DFT results

Formula & Space group & Case & Method & Remark & Surface energy per unit area [J m⁻²] \\
\hline
KGaH2 & Cmcm & (001) surface, 13.5 Å film & r2SCAN-L & doubtful: it includes the strain energy of another functional's geometry & 0.6 \\
hafnium zirconium nitride (Hf$_{2}$ZrN) & #52 & (110) face, 9.4 Å thin film & BEEF-vdW & doubtful: it includes the strain energy of another functional's geometry & 2.2 \\
YFeB & P4/nmm & (100) surface, 12.3 Å film & MACE-MPA-0 (machine-learned potential) & - & 1.6 \\
ZrPd$_{5}$In$_{4}$ intermetallic & #123 & (110) face, 9.4 Å thin film & HSE06 & doubtful: it includes the strain energy of another functional's geometry & 0.9 \\
YNi$_{2}$CuGa$_{4}$ intermetallic & #166 & (11$\bar{2}$0) face, 6.1 Å thin film & HSEsol & doubtful: it includes the strain energy of another functional's geometry & 1.4 \\
Sc2C & P-3m1 & (10-10) surface, 14.2 Å film & WC & doubtful: it includes the strain energy of another functional's geometry & 1.6 \\
Cd$_{3}$S$_{2}$Se & #9 & (010) face, 3.6 Å thin film & PBEsol & - & 0.3 \\
zirconium tantalum germanide (Zr$_{2}$TaGe$_{2}$) & #127 & (100) face, 6.9 Å thin film & r2SCAN & - & 2.5 \\
magnesium yttrium fluoride (MgY$_{2}$F$_{8}$) & #12 & (001) face, 8.6 Å thin film & SevenNet-0 (machine-learned potential) & - & 0.6 \\
Be2Hf & P6/mmm & (11-20) surface, 7.5 Å film & r2SCAN+rVV10 & doubtful: it includes the strain energy of another functional's geometry & 2.9 \\
Hf2AgCu & P4mm & (110) surface, 11.7 Å film & GAM & doubtful: it includes the strain energy of another functional's geometry & 1.9 \\
Ti$_{6}$Ni$_{7}$ intermetallic & #166 & (10$\bar{1}$1) face, 8.1 Å thin film & MEAM (force field) & - & 2.8 \\
La5Ag3 & P4/mmm & (110) surface, 5.3 Å film & PBEsol & - & 0.8 \\
V$_{5}$Ni intermetallic & #65 & (010) face, 12.0 Å thin film & MACE-MPA-0 (machine-learned potential) & - & 2.8 \\
lithium calcium silver phosphide (Li$_{2}$CaAg$_{2}$P$_{2}$) & #166 & (10$\bar{1}$1) face, 7.3 Å thin film & r2SCAN & - & 0.9 \\
CsSrBr3 & R3c & (11-20) surface, 4.2 Å film & MACE-MPA-0 (machine-learned potential) & doubtful & 0.2 \\
rubidium silver telluride (RbAg$_{3}$Te$_{2}$) & #12 & (110) face, 4.3 Å thin film & PET-OMat-S (machine-learned potential) & - & 0.2 \\
Mg$_{2}$Cd$_{3}$S$_{3}$Te$_{2}$ & #160 & (11$\bar{2}$0) face, 4.3 Å thin film & PBEsol & - & 0.3 \\
PtNi$_{3}$Al$_{4}$ intermetallic & #139 & (100) face, 8.2 Å thin film & HISS & doubtful: it includes the strain energy of another functional's geometry & 1.7 \\
cesium silver chloride (Cs$_{2}$AgCl) & #63 & (001) face, 19.5 Å thin film & BEEF-vdW & doubtful: it includes the strain energy of another functional's geometry & 0.2 \\
YNi2Ge & P63/mmc & (10-10) surface, 10.5 Å film & MACE-MPA-0 (machine-learned potential) & - & 1.7 \\
IrAg$_{2}$Zn$_{8}$ intermetallic & #71 & (010) face, 10.1 Å thin film & PET-MAD-S 1.6 (machine-learned potential) & - & 1.0 \\
tin telluride (SnTe$_{2}$) & #205 & (110) face, 10.6 Å thin film & PET-MAD-S 1.6 (machine-learned potential) & - & 0.2 \\
BaCaCdAsBi & #36 & (100) face, 9.1 Å thin film & PET-OMAD-S (machine-learned potential) & - & 0.6 \\
CoAlGe & P4/nmm & (100) surface, 9.7 Å film & LDA & doubtful: it includes the strain energy of another functional's geometry & 1.6 \\
MgCdSSe & #31 & (100) face, 10.4 Å thin film & PBEsol & - & 0.4 \\
Ga$_{3}$AlPAs$_{3}$ & #156 & (11$\bar{2}$0) face, 5.9 Å thin film & PET-OMAD-S (machine-learned potential) & - & 0.7 \\
CsMgBi & P4/nmm & (100) surface, 7.5 Å film & TM & doubtful: it includes the strain energy of another functional's geometry & 0.4 \\
yttrium bismuth selenide (Y$_{6}$BiSe$_{5}$) & #12 & (010) face, 18.4 Å thin film & r2SCAN+SOC & doubtful: it includes the strain energy of another functional's geometry & 0.9 \\
calcium lanthanum nitride (Ca$_{2}$LaN$_{2}$) & #166 & (11$\bar{2}$0) face, 3.7 Å thin film & PBEsol & - & 0.6 \\
Mg$_{2}$Sc$_{3}$Cu intermetallic & #123 & (110) face, 4.6 Å thin film & HSE06 & doubtful: it includes the strain energy of another functional's geometry & 1.1 \\
wilkmanite (Ni$_{3}$Se$_{4}$) & - & (001) face, 5.3 Å thin film & r2SCAN & - & 0.7 \\